DFT results

We ran TM on the MnRhNiAl (110) surface [F-43m] (4.1 Å film) and found that its net spin moment is 1.11 μ_B/atom. When V_Ca× (site 1 of 2) in calcium fluoride (CaF2) [P-62m] (27-atom cell) is calculated with r²SCAN, the net μ_spin per cell is 2 μB and the largest atomic spin magnetic moment is 0.287 μB. When magnesium ferrite (MgFe2O4) [P2/m] is calculated with HSE, the computed largest spacing between adjacent energy levels near the Fermi level is 4.176 eV, the computed energy gap between occupied and unoccupied states is 4.176 eV and the largest atomic spin magnetic moment is 3.803 μB. In the lab, MgFe2O4 (spinel, Fd-3m) shows an ordered moment of 2.48 μB (for Fe, Fe3+ on octahedral B site, 14 mol% Mg on A sites, neutron diffraction). When V_Sn× in AgGa6Sn [P4/mmm] (32-atom cell) is calculated with vdW-DF2, the density of states within about 0.4 eV of the Fermi energy is 0.399 states/eV per atom. We ran MS-B86bl on Zn_Hf× (next to 8 Zn) in Hf4IrZn3 [Pmmm] (32-atom cell) and found that its density of states within about 0.4 eV of the Fermi energy is 0.526 states/eV per atom. We ran GGA-PBEsol on Ti4Ru5Al [P4/mmm] and found that its computed energy gap is 0.00 eV. We ran HSE on K2VCl3F [Immm] (remark: not the ground state) and found that its a-axis length is 4.159 Å, its b lattice parameter is 5.001 Å and its unit-cell parameter c is 16.10 Å. We ran vdW-DF-cx on the Fe3Ge2 (10-11) surface [R-3m] (16.7 Å film) and found that its net spin moment is 1.00 μ_B/atom.